DFT results

## BaInSn4 (space group Immm)
MACE-MPA-0 (machine-learned potential) results
remark: without LO-TO splitting
top optical phonon: 126 cm⁻¹